Computed values

Within r2SCAN ΔSCF on r2SCAN+rVV10 geometries, an N atom (in C3H8N; bonded to 2 C, and to Ti of the surface) of the adsorbed product of the step Zr(NEtMe)4 → Zr(NEtMe)3* + NEtMe* on clean TiN(100) slab (adsorbate coverage of 0.86 per nm²) (remark: not checked against measurements; the product may have lower forms) is found to have an initial-state part of the N 1s shift (relative to N bonded to 2 C and Zr in gaseous Zr(NEtMe)4, after adding the adsorbate-free surface's work function) of -0.09 eV. An N atom (bonded to C and W) of intact adsorbed W(NtBu)2(NMe2)2 on bare MgO(100) (coverage 0.57 per nm²) was studied in r2SCAN ΔSCF on r2SCAN+rVV10 geometries (remark: not checked against measurements), where its initial-state part of the N 1s shift (relative to N bonded to C and W in gaseous W(NtBu)2(NMe2)2) equals 0.31 eV. An N atom (in C6H18N3Ta; bonded to 2 C and Ta; N-C 1.44 to 1.45 Å, N-Ta 2.04 Å) of the adsorbed product of the step O-H* + O-Ta(NMe2)4* → (O)2Ta(NMe2)3* + HNMe2 (earlier: Ta(NMe2)5 binds at O-H and loses NMe2 as HNMe2) on hydroxyl-terminated hexagonal La2O3(0001) with a surface OH density of 10.0 nm⁻² (adsorbate coverage of 0.83 per nm²) was studied in r2SCAN ΔSCF on r2SCAN+rVV10 geometries (remark: not checked against measurements; one of several forms of this termination; the surface is metastable, as it has a lower form; the product may have lower forms), where its initial-state N 1s chemical shift relative to N bonded to 2 C and Ta in gaseous PDMAT, averaged over 5 such sites equals -0.89 eV. An N atom (in N2, which has no bond to the surface; bonded to N; one of 2 alike) of reacted N2O (split into N2 (with no bond to the surface) and O (on Al)) on clean Al(111) surface (adsorbate coverage of 0.91 per nm²) was studied in r2SCAN ΔSCF on r2SCAN+rVV10 geometries (remark: not checked against measurements; other products may be lower), where its initial-state part of the N 1s XPS chemical shift relative to nitrogen bonded to one neighboring nitrogen in N2O vapor (work function of the surface before adsorption added) equals 0.27 eV.